{"compound": "YScCu2O2Se2", "space_group": "P4mm", "method": "r²SCAN", "formation energy [eV atom⁻¹]": -2.12}
{"compound": "Cs2Rb2KCuSb2", "space_group": "R-3m", "method": "LDA", "remark": "doubtful: it includes the strain energy of another functional's geometry", "formation energy [eV atom⁻¹]": -0.41}
{"compound": "In2Ga5As6Sb", "space_group": "R3m", "method": "GGA-PBEsol", "formation energy [eV atom⁻¹]": -0.22}
{"compound": "Ta2Mn4FeIr", "space_group": "Pm", "method": "N12", "remark": "not the ground state; doubtful: it includes the strain energy of another functional's geometry", "formation energy [eV atom⁻¹]": -0.13}